First-principles data

r²SCAN gives RbCrSe2 in R3m a lattice constant a of 3.850 Å, a c-axis lattice parameter of 23.26 Å, a density of 4.928 g/cm³, a mean NN distance of 2.782 Å and a closest atom–atom distance of 2.588 Å.

MS-B86bl predicts that the neutral Rh self-interstitial (Rh_i) in GaRhMg2 in P6_3/mmc (supercell of 32 atoms) has a density of states within about 0.4 eV of the Fermi energy of 0.416 states/eV per atom.

LDA predicts that AlCoTi (110) in Cmcm (10.9-Å-thick slab) has a density of states within about 0.2 eV of the Fermi energy of 0.959 states/eV per atom.

vdW-DF predicts that Hf at the Ba position (Hf_Ba) (4-fold site) in palmierite-type Nb2Ba3O8 in R-3m (sublattice concentration 1/6) (remark: doubtful: it includes the strain energy of another functional's geometry) has a ΔE_sub of 5.02 eV.